DFT results

KOsOBr4 in C2/m, no. 12 (-2.4% uniaxial strain along [001], other dimensions held) was studied in rev-vdW-DF2, where its electronic DOS in a window of about ±0.2 eV centered on the Fermi energy equals 0.908 states/eV per atom. BeZrIrAl in F-43m was studied in PBEsol, where its elastic stiffness coefficient c44 equals 89.65 GPa, its ν_VRH equals 0.353, its polycrystalline longitudinal sound velocity equals 5.295 km s⁻¹, its vt (polycrystal) equals 2.521 km s⁻¹ and its Debye temperature derived from elastic moduli equals 344.6 K. Within MACE-MPA-0 (machine-learned potential), ScAgZnAl in F-43m, no. 216 is found to have a frequency of the lowest Γ-point optical mode (negative values denote imaginary frequencies) of 114.1 cm^-1. Within HSE06, Fe6Cu3PdNi2 in P4/mmm (-0.75% biaxial strain in the (001) plane) is found to have a calculated bandgap energy of 0.00 eV. MgPb3Sn2S6 in P3m1, no. 156 was studied in PBEsol, where its VRH shear modulus G equals 32.44 GPa, its aggregate Young's modulus Y (VRH) equals 83.04 GPa, its elastic stiffness coefficient c11 equals 99.21 GPa, its elastic stiffness coefficient c12 equals 38.58 GPa, its elastic stiffness coefficient c13 equals 48.72 GPa and its elastic stiffness coefficient c33 equals 95.53 GPa. La5Ag4Zn in P4/mmm, no. 123 was studied in r²SCAN, where its electronic DOS in a window of about ±0.2 eV centered on the Fermi energy equals 0.869 states/eV per atom. Ca3In2O6 in I4/mmm, no. 139 (on the lattice of Sr3In2O6) was studied in HSE06, where its average nearest-neighbor distance equals 2.173 Å and its average Ca-site bond length (first coordination sphere) equals 2.537 Å. Within HSE12s, Sr3SnS in Pm-3m is found to have a calculated Eg (direct) of 0.326 eV.